{"formula": "gas-phase dissociation SnCl2(OiPr) → SnCl(OiPr) + Cl", "xc": "PBE0-D3(BJ)//ωB97X-D3(BJ)", "remark": "not checked against measurements", "bond dissociation energy at 0 K [eV]": 1.90}
{"formula": "the gas-phase dissociation BBr3(thf) → BBr2(thf) + Br", "case": "thf: tetrahydrofuran", "xc": "PBE0-D3(BJ)//ωB97X-D3(BJ)", "remark": "not checked against measurements", "bond dissociation energy at 0 K [eV]": 4.06}
{"formula": "unimolecular decomposition of TiHCl₃(g) to TiHCl₂(g) and Cl(g)", "xc": "B2GP-PLYP-D3(BJ)//ωB97X-D3(BJ)", "remark": "not checked against measurements", "bond dissociation energy at 0 K [eV]": 4.28}
{"formula": "W(CO)₃ + NH₃ dissociation channel of the isolated W(CO)₃(NH₃) molecule", "xc": "B2GP-PLYP-D3(BJ)//ωB97X-D3(BJ)", "remark": "not checked against measurements", "bond dissociation energy at 0 K [eV]": 1.68}
{"formula": "gas-phase dissociation SnMe3(OSiH3) → SnMe3 + SiH3O", "xc": "PBE0-D3(BJ)//ωB97X-D3(BJ)", "remark": "not checked against measurements", "bond dissociation energy at 0 K [eV]": 4.21}
{"formula": "gas-phase dissociation GaCl2(dmp) → GaCl(dmp) + Cl", "case": "dmp: 3-dimethylaminopropyl", "xc": "ωB97M-V//ωB97X-D3(BJ)", "remark": "not checked against measurements", "bond dissociation energy at 0 K [eV]": 4.69}
{"formula": "gas-phase dissociation chd → C6H7 (SMILES [CH]1C=CC=CC1) + H", "case": "parent molecule: 1,3-cyclohexadiene", "xc": "r2SCAN-D4//ωB97X-D3(BJ)", "remark": "not checked against measurements", "bond dissociation energy at 0 K [eV]": 2.86}
{"formula": "unimolecular decomposition of IrF₄(g) to IrF₃(g) and F(g)", "xc": "PBE0-D3(BJ)//ωB97X-D3(BJ)", "remark": "not checked against measurements", "bond dissociation energy at 0 K [eV]": 3.86}
{"formula": "unimolecular decomposition of VBr₃(g) to VBr₂(g) and Br(g)", "xc": "ωB97M-V//ωB97X-D3(BJ)", "remark": "not checked against measurements", "bond dissociation energy at 0 K [eV]": 2.64}
{"formula": "unimolecular decomposition of C₂F₅I(g) to CF₃CFI(g) and F(g)", "case": "parent molecule: pentafluoroiodoethane", "xc": "B2GP-PLYP-D3(BJ)//ωB97X-D3(BJ)", "remark": "not checked against measurements", "bond dissociation energy at 0 K [eV]": 4.76}
{"formula": "unimolecular decomposition of WOCl₂(g) to WCl₂(g) and O(g)", "xc": "r2SCAN-D4//ωB97X-D3(BJ)", "remark": "not checked against measurements; a ground state's spin is unsure", "bond dissociation energy at 0 K [eV]": 7.83}
{"formula": "the gas-phase dissociation TaCl3(NMe2) → TaCl3 + NMe2", "xc": "PBE0-D3(BJ)//ωB97X-D3(BJ)", "remark": "not checked against measurements; a ground state's spin is unsure", "bond dissociation energy at 0 K [eV]": 3.79}
{"formula": "the gas-phase dissociation As(SiMe3)Cl2 → As(SiMe3)Cl + Cl", "xc": "CCSD(T)//ωB97X-D3(BJ)", "remark": "not checked against measurements", "bond dissociation energy at 0 K [eV]": 3.20}
{"formula": "gas-phase dissociation Zn(iPr) → Zn + iPr", "xc": "r2SCAN-D4//ωB97X-D3(BJ)", "remark": "not checked against measurements", "bond dissociation energy at 0 K [eV]": 0.33}
{"formula": "gas-phase dissociation nPrCHO → CH3CH2CH2CO + H", "case": "parent molecule: butanal", "xc": "r2SCAN-D4//ωB97X-D3(BJ)", "remark": "not checked against measurements", "bond dissociation energy at 0 K [eV]": 3.60}
{"formula": "Mn(OAc) + OAc dissociation channel of the isolated Mn(OAc)₂ molecule", "xc": "B2GP-PLYP-D3(BJ)//ωB97X-D3(BJ)", "remark": "not checked against measurements", "bond dissociation energy at 0 K [eV]": 4.83}